compound  space group  system  method  remark  result
rubidium platinum oxide Rb2PtO2  Immm  -  SevenNet-l3i5 (machine-learned potential)  without LO-TO splitting  highest-frequency Γ mode without LO–TO splitting 421 1/cm
intermetallic Hf2TaCu  P4/mmm  -  HSE06  -  average volume per atom 19 Å3/atom
strontium ruthenium oxide SrRu2O6  P-31m  -1.5% (0001) biaxial strain  PET-MAD-S 1.6+D3(BJ) (machine-learned potential)  -  average volume per atom 13 Å3/atom
Ga7P2As4Sb  R3m  -  PBEsol  -  bulk modulus B 69 GPa
Rb2HfBr4I2  C2/m  -  PET-OMat-S (machine-learned potential)  -  lowest optical-branch frequency at the BZ center (negative for an imaginary mode) 17.29 1/cm
In2Al2P3Bi  Amm2  -  PBEsol  without LO-TO splitting  highest-frequency Γ mode without LO–TO splitting 413 1/cm
intermetallic Sc2Al3  P4/m  -  optB88-vdW  -  formation energy -0.5 eV/atom
cesium yttrium selenide CsYSe2  R3m  -  PET-OMat-S (machine-learned potential)  -  average volume per atom 33 Å3/atom
NbZr2CN2  I4mm  -  r2SCAN  -  density of states within about 0.2 eV of the Fermi energy 0.311 states/eV per atom; intraband plasma frequency ω_p (isotropic average) 6.504 eV; Drude plasma frequency for light polarized in the basal plane 7.550 eV; Drude plasma energy ħω_p along the c axis 3.592 eV; direction-averaged ρλ 9.249 10⁻¹⁶ Ω m²; basal-plane ρλ 7.086 10⁻¹⁶ Ω m²
Nb2MoAu2  I4/mmm  -  LAK  -  average volume per atom 18 Å3/atom
NaAgCdGeSe4  I-4  -  WC  -  formation energy -0.5 eV/atom
Ga2PSb  P3m1  -  optB88-vdW  -  density of states within about 0.2 eV of the Fermi energy 0.042 states/eV per atom